At the r2SCAN level, the (1 0 -1) surface plane of monoclinic Ga2Ba6O (P21/c) (Ba termination above Ba and Ba) shows a surface energy of 0.39 J/m2.
According to r2SCAN, the (10-11) surface of CaCu5-type YFe5 (P6/mmm) (ending in half a plane of Fe over Fe and YFe2) has a surface energy of 2.05 J/m2.
At the r2SCAN level, the (1 0 0) surface plane of inverse spinel SnZn2O4 (P4122) (half a plane of Zn2O4 termination above ZnSn) shows a surface energy of 1.20 J/m2.
At the r2SCAN+rVV10 level, the (2 0 -1) surface plane of monoclinic PdTa2S6 (C2/m) (S termination above 2 S) shows a surface energy of 0.19 J/m2.
At the r2SCAN+rVV10 level, the (1 0 -1) surface plane of monoclinic MnTe2S6 (C2/m) (S termination above Te) shows a surface energy of 0.23 J/m2.
At the r2SCAN+rVV10 level, the (010) surface of Y5Fe2Te2 (Cmcm) (ending in 2 Y over Fe) shows a surface energy of 0.95 J/m2.
According to r2SCAN, the (1 1 1) surface plane of rock salt PaN (half a plane of N termination above Pa) has a surface energy of 2.24 J/m2.
According to r2SCAN, the (100) surface of Sr2Bi2O5 (Pnma) (ending in O over Bi) has a surface energy of 0.18 J/m2.
At the r2SCAN level, the (001) surface of Ca4Ni3(CN)2C (C2/m) (ending in Ca over N) shows a surface energy of 0.76 J/m2.
At the r2SCAN level, the (10-11) surface plane of rhombohedral Zn3PtMg2 (R-3m) (half a plane of Zn termination above Mg) shows a surface energy of 1.29 J/m2.
According to r2SCAN, the (1 0 1) surface plane of orthorhombic Cr4Zr2Si5 (Ibam) (Si termination above Zr and Si) has a surface energy of 1.79 J/m2.
According to r2SCAN, the (10-11) surface plane of rhombohedral PdRh2Sc4 (R-3m) (Sc termination above Rh, Sc and Pd) has a surface energy of 1.63 J/m2.